Calculated properties

| Formula | Symmetry | Case | Functional | Result |
|---|---|---|---|---|
| monoclinic Au2SbAsTe2 | Cc | temperature: 600, bands: hse06, carriers: holes, doping: 19 | r2SCAN's bands fitted to HSE06's (with spin-orbit coupling) | band gap of the bands used, in HSE06 with spin-orbit coupling 0.43 eV |
| monoclinic sodium hafnate (021) surface | C2/m | - | r²SCAN | surface energy 1.0 J/m² |